r2SCAN on HSE06 geometries run on diamond-cubic germanium, substitutional Mn, at the measured lattice, charge -2, spin 5/2, about Td symmetry, nucleus: Ge with 4 Ge at 2.44 to 2.45 Å, 8.0 Å from the atom with the most spin, mean of 12 alike (remark: the isotropic part lacks core polarization) finished: isotropic ⁷³Ge hyperfine constant = -0.91 MHz, b(⁷³Ge) (hyperfine tensor with A∥ = a + 2b) = -0.04 MHz